[LAK on r2SCAN geometries] melt-quenched amorphous InGaZnO₄ (quench rate 3 K/ps), In atom (neighbours O at 2.13, 2.14, 2.21, 2.23 and 2.30 Å; nearest metal Zn at 2.90 Å; 2.03 Å from the defect) with the most spin in its sphere at an O vacancy (charge +1; the missing O was bonded to 2 In, 1 Ga and 1 Zn; nearest metals Zn at 1.8 Å, In at 2.0 Å, Ga at 2.1 Å, In at 3.1 Å and Ga at 3.6 Å) (remark: not checked against measurements; a learned potential made the glass; it may ionize in a larger cell; the isotropic part lacks core polarization; this form is never the stable one in HSE06): isotropic hyperfine constant A_iso of ¹¹⁵In = 2452 MHz, ¹¹⁵In HFCC (smallest-magnitude principal component) = 2371 MHz, middle eigenvalue of the In-115 hyperfine matrix (ordered by magnitude) = 2375 MHz, principal value of A(¹¹⁵In) with the largest magnitude = 2611 MHz